Calculated properties

When LuPd2Au2 (C2/m, no. 12) is calculated with DFT (r2SCAN), the density of states within about 0.4 eV of the Fermi energy is 0.420 states/eV per atom and the mixing enthalpy with respect to I4/m LuPd4 and I4/m LuAu4 is -34.16 meV atom⁻¹.

When Mg2ZrO4 (0 1 0) (C2/m, no. 12) (5.0 Å slab) is calculated with MVS, the ionization energy is 4.00 eV.

When a neutral In vacancy (site 2 of 6) in In8P7As (Amm2, no. 38) (32 atoms per supercell) is calculated with DD-r2SCANH (remark: doubtful: the moment doesn't fit the electron count, so bands are partly filled on this k-mesh), the computed maximum gap around the Fermi energy is 0.724 eV, the computed energy gap between occupied and unoccupied states is 0.000 eV, the net magnetic moment of the simulation cell (spin only) is 0.750 Bohr magnetons and the highest spin magnetic moment among all atomic sites is 0.125 Bohr magnetons.

We ran DFT (r2SCAN) on Pd substituting for Al in MoSi2-type Au2Al (I4/mmm) (1 in 9) and found that its density of states within about 0.4 eV of the Fermi energy is 0.260 states/eV per atom.

When Fe7Si (1 0 0) (I4/mmm, no. 139) (7.9 Å slab) is calculated with DFT (r2SCAN) (remark: doubtful: it includes the strain energy of another functional's geometry), the E_surf is 2.32 J/m².

When Ga2SeS (Cm, no. 8) is calculated with rVV10, the Hill shear modulus is 18.89 GPa, the Hill-averaged Young's modulus is 47.58 GPa, the mixing enthalpy with respect to R3m GaSe and R3m GaS is 5.009 meV atom⁻¹ and the ν_H is 0.260.

We ran DFT (r2SCAN) on the (100) surface of ScTiTaO6 (P42nm) (9.4 Å film) and found that its computed min. direct gap is 3.251 eV.

We ran DFT-PBEsol on Pb2ZrSnO6 (R3, no. 146) and found that its polycrystalline longitudinal sound velocity is 4.969 km s⁻¹, its transverse elastic wave velocity in the polycrystal is 2.734 km s⁻¹ and its elastic-constant Debye temperature T_D is 377.4 K.

We ran HSEsol on Y3ScAl4 (1 1 0) (P4/mmm, no. 123) (9.9 Å slab) and found that its computed band gap is 0.00 eV.

We ran DFT (r2SCAN) on a substitutional Lu impurity at the Mo site in A15 Mo3Sn (1 out of 24) and found that its lattice parameter a is 5.117 Å, its average distance from the dopant site to its 14 nearest neighbors is 3.007 Å and its volumetric strain based on volume per atom is 1.367 %.

When a substitutional Bi impurity at the Ag site in PtAg3 (Pm-3m, no. 221) (1 out of 24) is calculated with vdW-DF3-opt1, the density of states within about 0.4 eV of the Fermi energy is 0.276 states/eV per atom.

We ran DFT-PBEsol on YScCSe (R3m) (remark: without LO-TO splitting) and found that its maximum zone-center phonon frequency (no LO-TO splitting) is 479 cm^-1.

When a substitutional Zn impurity at the Co site in CoPt3 (I4/mmm, no. 139) (1 out of 8) is calculated with DFT-PBEsol, the density of states within about 0.4 eV of the Fermi energy is 1.283 states/eV per atom, the DOS spin polarization near E_F is -28.63 %, the net magnetic moment of the simulation cell (spin only) is 19.02 Bohr magnetons and the highest spin magnetic moment among all atomic sites is 1.991 Bohr magnetons.

We ran HISS on VPd5 (0 1 0) (Cmmm, no. 65) (5.7 Å slab) (remark: doubtful: it includes the strain energy of another functional's geometry) and found that its E_surf is 1.27 J/m².

We ran PET-OMAD-S (machine-learned potential) on MoPt4 (1 1 0) (I4/mmm, no. 139) (5.8 Å slab) and found that its E_surf is 2.46 J/m².

We ran DFT-PBEsol on a neutral Cl interstitial in Sc7CoCl12 (R-3) (40-atom cell) (remark: doubtful) and found that its net magnetic moment of the simulation cell (spin only) is 0.282 Bohr magnetons and its highest spin magnetic moment among all atomic sites is 0.013 Bohr magnetons.